Calculated properties

[r2SCAN meta-GGA] Heusler Ni2HfAl (Fm-3m, #225): atomic volume = 14 Å3/atom